Calculated properties

* atomic O adsorbed on Ir(111) precovered with 3.9 CO per nm², 1.03 nm² cell: r²SCAN+rVV10//rev-vdW-DF2 (remark: the same calculation in rev-vdW-DF2 missed its lab check on clean surfaces) formation energy relative to H2O(g) and H2(g) 0.42 eV, adsorption energy difference from the bare surface (positive if weaker) -0.01 eV
* amorphous multicomponent oxide with In, Ga and Zn cations in a mole ratio of 2:3:1, O atom (bonded to 2 Ga; 3.30 Å from the defect) at an O vacancy holding one H (charge -1; as H on metal; the missing O was bonded to 2 In, 1 Ga and 1 Zn; nearest metals In at 1.7 Å, Zn at 2.2 Å, Ga at 2.3 Å, In at 3.1 Å and Ga at 3.4 Å): r2SCAN (remark: not checked against measurements; a learned potential made the glass; it may ionize in a larger cell; metals trap two of the electrons, and in HSE06 such forms are almost never as stable as charge +1; without the cell's charged background, about 0.2 eV higher per unit of positive charge; with the core hole its sign may differ) O 1s binding energy shift in the initial-state approximation, relative to the O mean in the pristine film -0.55 eV, initial-state contribution to the O 1s binding energy shift, referenced to the same atom with no defect present 0.08 eV
* Zn2SnO4 (P4122) with Mo on 25% of the Sn sites (3.1×10²¹ cm⁻³), periodic array of neutral dopants, at the undoped r2SCAN lattice, no spin-orbit coupling: r2SCAN (remark: not checked against measurements) mean energy of the majority-spin Mo d level in the conduction band above the valence band edge 2.74 eV, low-energy edge of the majority-spin molybdenum d level in the conduction band, referenced to the valence band top 2.51 eV, top of the molybdenum d level, majority spin, in the conduction band, above the valence band edge 2.94 eV, majority-spin CB Mo d level occupation 0.0 %, Mo weight of the majority-spin Mo d level in the conduction band 75 %
* amorphous In-Ga-O with In:Ga = 2:1, O atom (bonded to 4 In; 3.05 Å from the defect) at an O vacancy (charge +2; the missing O was bonded to 2 In and 1 Ga; nearest metals Ga at 2.0 Å, In at 2.3 Å, In at 2.6 Å, Ga at 2.9 Å and Ga at 3.7 Å): r2SCAN (remark: not checked against measurements; a learned potential made the glass; without the cell's charged background, about 0.2 eV higher per unit of positive charge; with the core hole its sign may differ) O 1s binding energy shift in the initial-state approximation, relative to the O mean in the pristine film -0.04 eV, initial-state contribution to the O 1s binding energy shift, referenced to the same atom with no defect present 0.10 eV
* N_O substitutional defect near the Al2O3/Al0.25Ga0.75N(0001) interface, a-Al2O3 on Ga-face Al0.25Ga0.75N(0001), interface 1, 1.0 Å into the a-Al2O3, 2 Al + 1 Ga neighbours: HSE06 (remark: one site in one model; a metastable level; includes a wider rearrangement of the stack; not converged with the cell's size; this method missed its lab check; includes rebonding) E_T,vert(+2→+1) − E_V(Al0.25Ga0.75N) 3.79 eV, ionic relaxation energy in charge state +1 after a vertical transition from charge state +2 2.29 eV, E_T,vert(+1→+2) − E_V(Al0.25Ga0.75N) -0.17 eV, ionic relaxation energy in charge state +2 after a vertical transition from charge state +1 1.67 eV, total mass-weighted displacement, +2/+1 9.3 amu^½ Å
* surface formed by adsorbing HCl on bare rutile GeO2(110) at an areal density of 0.9 nm⁻², reaction HCl(g) → HCl(surface, split or whole), cell area 1.07 nm²: rev-vdW-DF2//r²SCAN+rVV10 (remark: not checked against measurements; sensitive to the slab's thickness) average reaction energy from zero to this coverage -1.58 eV
* rutile SnO2, clean (110) surface, ordered monolayer of the amine C8H19N (R-NH2 → RNH2*, R = octyl), 2.33 molecules/nm², 1 per cell: rev-vdW-DF2 (remark: not checked against measurements; sensitive to the slab's thickness) SAM formation energy per molecule vs the unfunctionalized surface and gas-phase precursor (negative if exothermic) -2.53 eV, area-normalised energy of reaction between the uncoated substrate and the vapour (negative when exothermic) -5.9 eV/nm²
* clean m-HfO2(-111), Ta atom (bonded to 5 Cl, and to O of the surface) of intact adsorbed TaCl5, areal coverage of 0.76 per square nanometer: HSE06 ΔSCF on r²SCAN+rVV10 geometries (remark: its lab check passed, but had no case like this; its calibration, in a metal, may not carry over; less sure for a transition metal in a compound) Ta 4f7/2 binding energy (referenced to the vacuum level of the adsorbate-free surface, calibrated to one measured line) 32.16 eV
* amorphous In-Zn-O with In:Zn = 5:1, O atom (bonded to 3 In and 1 Zn; 3.76 Å from the defect) at an O vacancy holding two H (charge 0; as two H on metals; the missing O was bonded to 3 In; nearest metals In at 1.8 Å, In at 2.3 Å, In at 2.4 Å, In at 3.1 Å and In at 3.3 Å): r2SCAN (remark: such values missed their lab check; a learned potential made the glass) oxygen-17 quadrupolar coupling C_Q -3.98 MHz, η_Q 0.26
* first transition state for W–O bond cleavage in WO2(OH)-OWO2OH (WO3 cluster model) by HF in water, 4 further explicit waters, etchant at 1 mol/L, a path on which the metal first binds the new group; at this point: W-F forms and 2 H transfers: ωB97M-V/SMD//B3LYP-D4 Wiberg bond index (WBI) for the W-O bond to the departing group 0.78, partial charge on the central W from IAO population analysis 2.06 e, IAO partial charge of the leaving oxygen atom -0.84 e, Wiberg bond index (WBI) for the incipient W–F bond 0.12
* Y at the Cu/TiN coincidence phase boundary with (111) planes facing each other and N-terminated TiN, one impurity atom per 0.66 nm², near-coincidence match of 4:3 surface cells, in-plane rotation 30°, misfit accommodated by straining TiN -2.4% and -2.4%: PBEsol (remark: not checked against measurements; an idealized interface, with no sites tried inside the TiN; may depend strongly on the coverage; the two sides sheared, so it depends on the coverage) segregation energy at the preferred site with respect to the substitutional position in bulk Cu (negative = exothermic) -2.38 eV
* subsurface interstitial F under the Al/Rh-terminated RhAl(110) surface, the most weakly bound atom of an adsorbed layer of 10.6 F atoms/nm² (8 per cell), with the others left on the surface, most stable site 2.15 to 4.3 Å deep: r²SCAN+rVV10 on rescaled rev-vdW-DF2 geometries (remark: the same calculation in rev-vdW-DF2 missed its lab check on pure metals; the layer reconstructs the surface, and other reconstructions may be lower; metastable, as a structure with a displaced host atom lies over 1 eV lower; reference state: metastable, as a structure with another adatom moved lies lower) relative energy (on-surface fluorine taken as zero) 4.48 eV